HfB2 [P6/mmm], Ta migration by the vacancy mechanism, on Hf's site, paired with a vacancy of Hf by r²SCAN (remark: this method missed its lab check; may not be converged with the cell's size) → activation energy of diffusion at a fixed vacancy concentration 6.99 eV
HfC [Fm-3m], Ge migration by the vacancy mechanism, on Hf's site, paired with a vacancy of Hf by RPBE on r²SCAN geometries (remark: the same calculation in r2SCAN missed its lab check) → activation energy of diffusion at a fixed vacancy concentration 2.97 eV
AlSc [Pm$\bar{3}$m, #221], cobalt diffusion via vacancies, replacing aluminum, with an aluminum-site vacancy as its partner by PBEsol on r²SCAN geometries (remark: the same calculation in r2SCAN missed its lab check; the whole cell distorts, so it may depend on the cell's size; an upper bound) → activation energy of diffusion at a fixed vacancy concentration 2.38 eV
ZrC [Fm$\bar{3}$m, #225], indium diffusion via vacancies, replacing carbon, with a carbon-site vacancy as its partner by PBEsol on r²SCAN geometries (remark: the same calculation in r2SCAN missed its lab check) → activation energy of diffusion at a fixed vacancy concentration 3.28 eV